Calculated properties

formula, space group, functional, result
Ba₃BPO₃, P6₃/mmc, r²SCAN, lowest optical phonon at the zone centre (negative if imaginary) 46.42 cm⁻¹; mean electronic relative permittivity 4.698; long-wavelength refractive index (mean over directions) 2.167
BaPbCl₆, R3̄m, PBEsol, lowest optical phonon at the zone centre (negative if imaginary) -48.23 cm⁻¹
SiGe, P3m1, PBE, lowest optical phonon at the zone centre (negative if imaginary) 55.28 cm⁻¹
B₂NP, P3m1, PBE, lowest optical phonon at the zone centre (negative if imaginary) 274.9 cm⁻¹